Simulation summary

RbBa₂TaO₅ [Immm] by r²SCAN+D3(BJ)-ATM → mean electronic dielectric constant ε_∞ 3.863, directionally averaged long-wavelength refractive index 1.965
AsTaO4 [Pnc2] by PBEsol → mean electronic dielectric constant ε_∞ 6.087, directionally averaged long-wavelength refractive index 2.467